Computed values

We ran r²SCAN on AgTeF6 in Fm-3m and found that its cell volume per atom is 20 Å³/atom. When In2Ga4P3Sb3 in P3m1, trigonal is calculated with r2SCAN+SOC, the cell volume per atom is 26 Å³/atom. We ran r²SCAN on Ba2Co3IrCu2 in Pm and found that its cell volume per atom is 21 Å³/atom. We ran GGA-PBEsol on CaSn2Sb in P4/mmm, tetragonal (-4.5% isotropic strain within the (001) plane) and found that its cell volume per atom is 25 Å³/atom. When Ni2Cd3 in P-3m1, trigonal is calculated with PET-OMat-S (machine-learned potential), the cell volume per atom is 18 Å³/atom. We ran PET-OMat-S (machine-learned potential) on Ba2Cu2CoO2S2 in I4/mmm (at 6 GPa) (remark: doubtful: it relaxed to a cell whose proportions differ from the given one's by over 8%) and found that its cell volume per atom is 17 Å³/atom. We ran r2SCAN+D4 on Al3NP2 in P63mc, hexagonal (pressure: 5 GPa) and found that its cell volume per atom is 16 Å³/atom. When Ga2SiTe in I-42d, tetragonal (+1% strain applied along the [001] axis) is calculated with PBEsol+D3, the cell volume per atom is 25 Å³/atom.